Simulation summary

H interstitial in 1:1:1 (In:Ga:Sn) amorphous In-Ga-Sn oxide, charge +1, as a hydroxyl whose O is bonded to Sn at 1.99 Å, In at 2.47 Å, with the next O 2.13 Å from H; DFT (r2SCAN) (remark: a learned potential made the glass; this method's wavenumbers just missed their lab check); harmonic O-H stretch wavenumber: 3667 cm-1; O-H bond length: 0.970 Å; Bader charge of H: 0.61 e
H_i in a-In-Hf-O (In:Hf = 5:1), charge -1, as a hydroxyl whose O is bonded to In at 2.14 Å, Hf at 2.27 Å, In at 2.38 Å, with the next O 1.6 Å from H; DFT (r2SCAN) (remark: a learned potential made the glass; this method's wavenumbers just missed their lab check); harmonic O-H stretch wavenumber: 3031 cm-1; O-H bond length: 0.999 Å; Bader charge of H: 0.61 e